Computed values

Q: What does HSE06 on r²SCAN+rVV10 geometries give for tin-doped Hf₀.₅Zr₀.₅O₂, monoclinic P21/c polymorph, 6.25% cation-site doping (0% biaxial strain relative to the polar phase's (001) plane, lowest-energy orientation for this phase, one Hf₁₅Zr₁₅Sn₂O₆₄ SQS cell) (remark: not checked against measurements)?
A: The highest occupied energy level vs. that of the ferroelectric Pca2_1 film, aligned on the anions is -0.06 eV and the conduction band minimum relative to that of the polar Pca21 film (aligned at the anions) is -0.19 eV.

Q: What does HSE06 on r²SCAN+rVV10 geometries give for ZrO₂ + 12.5 at.% Ti (cation basis), orthorhombic Pbca, antipolar (0% biaxial strain relative to the polar phase's (111) plane, lowest-energy orientation for this phase, one Zr₂₈Ti₄O₆₄ SQS cell) (remark: not checked against measurements)?
A: The highest occupied energy level vs. that of the ferroelectric Pca2_1 film, aligned on the anions is -0.08 eV and the conduction band minimum relative to that of the polar Pca21 film (aligned at the anions) is -0.14 eV.

Task: estimate the HSE06 on r²SCAN+rVV10 geometries result for polar orthorhombic (Pca21) ZrO2 with Ca on 6.25% of the cation sites and compensating vacancies on 3.12% of the O sites (clamped to the polar phase's (111) plane at 0% biaxial strain, in its own lowest orientation, one quasi-random Zr30Ca2O62 cell) (remark: not checked against measurements; the polar phase is strongly distorted; the best-oriented polar phase is strongly distorted).
Answer: highest occupied energy level vs. that of the ferroelectric Pca2_1 film, aligned on the anions 0.00 eV and conduction band minimum relative to that of the polar Pca21 film (aligned at the anions) 0.00 eV

Task: estimate the HSE06 on r²SCAN+rVV10 geometries result for t-ZrO₂:Er (P42/nmc) with 6.25% Er on the cation sublattice and 1.56% charge-compensating V_O on the O sublattice (+2% biaxial strain relative to the polar phase's (001) plane, lowest-energy orientation for this phase, one Zr₃₀Er₂O₆₃ SQS cell) (remark: not checked against measurements; the tetragonal cell is distorted, and is tetragonal only on average; 4f levels left out).
Answer: highest occupied energy level vs. that of the ferroelectric Pca2_1 film, aligned on the anions -0.07 eV and conduction band minimum relative to that of the polar Pca21 film (aligned at the anions) 0.70 eV

Task: estimate the HSE06 on r²SCAN+rVV10 geometries result for Lu-doped m-ZrO₂ (P21/c), 6.25 cat% Lu, with 1.56% compensating O vacancies (+2% biaxial strain relative to the polar phase's (111) plane, lowest-energy orientation for this phase, one Zr₃₀Lu₂O₆₃ SQS cell) (remark: not checked against measurements).
Answer: highest occupied energy level vs. that of the ferroelectric Pca2_1 film, aligned on the anions -0.22 eV and conduction band minimum relative to that of the polar Pca21 film (aligned at the anions) -0.09 eV

Q: What does HSE06 on r²SCAN+rVV10 geometries give for t-HfO₂:In (P42/nmc) with 6.25% In on the cation sublattice and 1.56% charge-compensating V_O on the O sublattice (-2% biaxial strain relative to the polar phase's (111) plane, lowest-energy orientation for this phase, one Hf₃₀In₂O₆₃ SQS cell) (remark: not checked against measurements; the tetragonal cell is distorted, and is tetragonal only on average)?
A: The highest occupied energy level vs. that of the ferroelectric Pca2_1 film, aligned on the anions is -0.11 eV and the conduction band minimum relative to that of the polar Pca21 film (aligned at the anions) is 0.31 eV.

Q: What does HSE06 on r²SCAN+rVV10 geometries give for monoclinic HfO₂ (P21/c) missing 1.56% of its O atoms, with the resulting vacancies uncompensated (epitaxially constrained to the polar phase's 0% biaxially strained (001) plane, in its own most stable orientation, Hf₃₂O₆₃ cell) (remark: not checked against measurements)?
A: The highest occupied energy level vs. that of the ferroelectric Pca2_1 film, aligned on the anions is -0.08 eV and the conduction band minimum relative to that of the polar Pca21 film (aligned at the anions) is -0.16 eV.

Q: What does HSE06 on r²SCAN+rVV10 geometries give for tetragonal (P42/nmc) Hf0.5Zr0.5O2 with Ce on 12.5% of the cation sites (clamped to the polar phase's (001) plane at 0% biaxial strain, in its own lowest orientation, one quasi-random Hf14Zr14Ce4O64 cell) (remark: not checked against measurements)?
A: The highest occupied energy level vs. that of the ferroelectric Pca2_1 film, aligned on the anions is -0.18 eV and the conduction band minimum relative to that of the polar Pca21 film (aligned at the anions) is 0.04 eV.

Task: estimate the HSE06 on r²SCAN+rVV10 geometries result for antipolar orthorhombic (Pbca) Hf0.5Zr0.5O2 with Ga on 12.5% of the cation sites and compensating vacancies on 3.12% of the O sites (clamped to the polar phase's (111) plane at +2% biaxial strain, in its own lowest orientation, one quasi-random Hf14Zr14Ga4O62 cell) (remark: not checked against measurements; the polar phase is strongly distorted).
Answer: highest occupied energy level vs. that of the ferroelectric Pca2_1 film, aligned on the anions 0.06 eV and conduction band minimum relative to that of the polar Pca21 film (aligned at the anions) 0.22 eV

Q: What does HSE06 on r²SCAN+rVV10 geometries give for La-doped m-HfO₂ (P21/c), 6.25 cat% La, with 1.56% compensating O vacancies (+2% biaxial strain relative to the polar phase's (001) plane, lowest-energy orientation for this phase, one Hf₃₀La₂O₆₃ SQS cell) (remark: not checked against measurements)?
A: The highest occupied energy level vs. that of the ferroelectric Pca2_1 film, aligned on the anions is 0.11 eV and the conduction band minimum relative to that of the polar Pca21 film (aligned at the anions) is 0.16 eV.

Q: What does HSE06 on r²SCAN+rVV10 geometries give for Pca2₁ ZrO₂ with 6.25% Ce on the cation sites (+1% biaxial strain relative to the polar phase's (111) plane, lowest-energy orientation for this phase, one Zr₃₀Ce₂O₆₄ SQS cell) (remark: not checked against measurements)?
A: The highest occupied energy level vs. that of the ferroelectric Pca2_1 film, aligned on the anions is 0.00 eV and the conduction band minimum relative to that of the polar Pca21 film (aligned at the anions) is 0.00 eV.

Q: What does HSE06 on r²SCAN+rVV10 geometries give for antipolar orthorhombic (Pbca) ZrO2 with Al on 12.5% of the cation sites and compensating vacancies on 3.12% of the O sites (clamped to the polar phase's (111) plane at +2% biaxial strain, in its own lowest orientation, one quasi-random Zr28Al4O62 cell) (remark: not checked against measurements; the polar phase is strongly distorted; the antipolar phase is strongly distorted)?
A: The highest occupied energy level vs. that of the ferroelectric Pca2_1 film, aligned on the anions is 0.05 eV and the conduction band minimum relative to that of the polar Pca21 film (aligned at the anions) is -0.14 eV.